| Compound | Case | Method | Remark | Result |
|---|---|---|---|---|
| cleavage of the Si–N bond of the silicon nitride cluster model Si(NH2)F2-NH2 by H3PO4 in aqueous solution | associative pathway, 3 additional explicit waters, etchant concentration 1 mol/L | r2SCAN-D4/SMD//B3LYP-D4 | this method missed its lab check; in ωB97M-V/SMD it lies below a neighboring minimum, so is no barrier from that side | Gibbs energy of the second transition state relative to the separated reactants (H transfer, 25 °C) 10.1 kJ/mol; Gibbs energy of the fifth transition state relative to the separated reactants (2 H transfers, 25 °C) -94.0 kJ/mol |
| monoclinic hafnium oxide | chromium on the hafnium site, charge 0, spin 1, about C1 symmetry, nucleus: O with 1 Cr at 2.06 Å and 3 Hf at 2.17 to 2.26 Å, 2.06 Å from the atom with the most spin | HSE | - | isotropic ¹⁷O hyperfine coupling a 1.34 MHz; axial ¹⁷O hyperfine coupling b (A∥ = a + 2b) 2.23 MHz; quadrupole coupling eQVzz/h of ¹⁷O -2.08 MHz; field-gradient asymmetry η 0.49; net spin on the atom (in its Voronoi cell) -0.015 electrons; net s spin on the atom (in its PAW sphere) -0.001 electrons |